formula & space group & system & measured & functional & remark & result \\
\hline
Al2SbAs & Cmmm & 3 + 3 superlattice & - & r2SCAN+D4 & - & volume per atom 27.0 Å^3/atom \\
LiPdAu & Imma & 1 + 1 superlattice & - & HSE06 & doubtful: it includes the strain energy of another functional's geometry & ΔE$_{f}$ -0.35 eV per atom \\
TiNbCoNiCu$_{2}$ & P3m1, trigonal & (1,1) superlattice & - & PBEsol & - & D(E) averaged from about 0.4 eV below to about 0.4 eV above E$_{F}$ 0.852 states/eV per atom \\
Zn$_{2}$VS$_{4}$ & I$\bar{4}$, tetragonal & - & - & PBEsol & - & reflectance at 589 nm 28.42 %; RI at 589 nm 3.235; imaginary refractive index (589 nm) 0.376; RI at 193 nm 2.274; imaginary refractive index (193 nm) 1.198 \\
Fe$_{2}$CoPt & I4/mmm, tetragonal & - & - & PBEsol+SOC & - & D(E) averaged from about 0.4 eV below to about 0.4 eV above E$_{F}$ 1.177 states/eV per atom; maximum site-projected spin moment 2.605 Bohr magnetons; maximum absolute local orbital moment 0.068 Bohr magnetons \\
Sr2MnZnO2SeS & P3m1 & 1 + 1 superlattice & - & N12-SX & - & reflectance at 589 nm 13.72 %; RI at 589 nm 2.177; imaginary refractive index (589 nm) 0.000; RI at 193 nm 2.533; imaginary refractive index (193 nm) 0.955 \\
Ni$_{3}$Au & C2/m, monoclinic & - & Ni0.75Au0.25 (alloy, Fm-3m): saturation moment per atom 0.32 μB (quenched solid solution, from saturation magnetisation extrapolated to 0 K) & LDA & - & net magnetic moment μ 0.40 μ_B/atom \\
Nb$_{2}$Co$_{2}$SiGe & Pmc2$_{1}$, orthorhombic & (4,4) superlattice & - & r2SCAN & - & ρ 8.262 g/cm^3; nearest-neighbor distance averaged over all atoms 2.414 Å; lattice parameter along the a axis 3.677 Å; unit cell dimension b 14.12 Å; cell length c 6.264 Å; average bond length from Ge to its 9 closest atoms 2.524 Å \\
NbMoC$_{2}$ & P6$_{3}$/mmc, hexagonal & - & - & TM & - & ΔE$_{f}$ -0.11 eV per atom \\
Zr$_{2}$CN & Pmmn, orthorhombic & (2,2) superlattice & - & PBEsol & - & bulk modulus B$_{0}$ 252 GPa \\
ScCoC$_{2}$ & Amm2, orthorhombic & - & - & RPA@r2SCAN & doubtful: it includes the strain energy of another functional's geometry & ΔE$_{f}$ -0.32 eV per atom \\
MoCo4Pt & F-43m & - & - & PBEsol+DMFT & - & largest long-lived d-shell local moment in the paramagnetic state 0.579 Bohr magnetons; largest equal-time local magnetic moment of any d shell 1.824 Bohr magnetons; quasi-particle mass in units of the bare band mass 1.813 \\
Ti$_{2}$TaNb & Pmm2, orthorhombic & (1,1) superlattice & - & MACE-MPA-0 (machine-learned potential) & - & ΔE$_{f}$ 0.06 eV per atom \\
Ti$_{4}$NiPt & P4/mmm, tetragonal & (1,1) superlattice & - & RPA@r2SCAN & - & ΔE$_{f}$ -0.48 eV per atom \\
Ni$_{2}$Zn$_{2}$Ge & P$\bar{3}$m1, trigonal & - & - & PBEsol & - & bulk modulus B$_{0}$ 141 GPa \\
Rb$_{4}$CuAgP$_{2}$ & Amm2, orthorhombic & (2,2) superlattice & - & M08-HX & - & calculated bandgap 3.29 eV \\